- Sc9Al9S2N16 (space group P31m), far pair: GGA-PBEsol (remark: doubtful) net spin moment of the cell 0.415 μB, largest spin moment on one atom 0.107 μB
- monoclinic In₂AlGaAs₃Sb (space group Pm, no. 6): PET-MAD-S 1.6 (machine-learned potential) formation energy -0.35 eV/atom